| Formula | Symmetry | Theory | Cell volume per atom [Å3/atom] |
|---|---|---|---|
| NbKTe2 | #194 | DFT (PBEsol) | 27 |